Simulation summary

crystal; space group; system; theory; result
RuNi4; Immm; (001) surface, 18.6 Å film; r2SCAN-L; E_vac − EF 4.2 eV
Ti5V7; P-3m1; (10-10) surface, 8.6 Å film; DFT (PBEsol); mean density of states in a window of roughly ±0.2 eV centred on EF 1.542 states/eV per atom
Ga2TeS; C2/m; -; r2SCAN+D3(BJ); formation enthalpy -0.6 eV atom⁻¹
Ga5P4Sb; Cm; (010) surface, 5.9 Å film; HSE12; computed VBM–CBM gap 1.2 eV
Sr2AgAl; P21/m; (010) surface, 7.0 Å film; HSE12s; E_vac − EF 2.8 eV
PdPt3Se8; R-3; -; r2SCAN meta-GGA; average volume per atom 20 Å³ per atom
Zr2V3W; R-3m; -; HSE06 hybrid DFT; bulk modulus 175 GPa
GaBNP; Pmc2_1; Si_{B} defect, 1 out of 8; PET-OMat-S (machine-learned potential); substitution energy E_sub 0.2 eV